r²SCAN predicts that AlHg₂AgS₄ (I-4) has a shear modulus of 18 GPa and an elastic modulus (E) of 48 GPa.

HSE06 predicts that AlSrGeF (P4/nmm) has a calculated Eg of 0.00 eV.

r²SCAN predicts that tetragonal VLaO₄ (I4₁/amd) has a κ_lat along the a axis at 300 K from the phonon Boltzmann equation in r2SCAN of 7.13 W m⁻¹ K⁻¹, a lattice thermal conductivity along the b axis at 300 K (BTE, r2SCAN) of 7.13 W m⁻¹ K⁻¹, a lattice thermal conductivity along the c axis at 300 K (BTE, r2SCAN) of 9.96 W m⁻¹ K⁻¹, a phonon MFP at 50% of cumulative κL at 300 K from the Boltzmann transport equation with r2SCAN of 36.6 nm, an isotope-pure κph at T = 300 K, averaged over directions (BTE, r2SCAN) of 8.08 W m⁻¹ K⁻¹ and a four-phonon scattering fraction for heat-carrying modes at 300 K from the Boltzmann transport equation with r2SCAN of 7.8 %.

r²SCAN gives Ti₂Gd₂O₅S₂ (I4/mmm) an E_f of -3.17 eV per atom.

HSE06 gives spinel Rh₂MgO₄ (Fd-3m) a calculated Eg of 3.14 eV.

r²SCAN predicts that the (120) surface of Li2Tl2GeTe4 (Fmm2) has a surface energy per unit area of 0.20 J/m2.

HSE06+D3 gives ordered Hg₀.₅Zn₀.₅S (R3m) (temperature: 300) a c-axis lattice thermal conductivity at 300 K from the Boltzmann transport equation with HSE06 of 2.03 W m⁻¹ K⁻¹.

r2SCAN, for the best-conducting or the mean polarisation predicts that ScTiNi2Sn2 (R3m) (remark: above a zero of ε1 at 0.78 eV that is too damped to count) has a lowest plasmon energy ħω_p (highest-conductivity or averaged polarization) of 14.94 eV.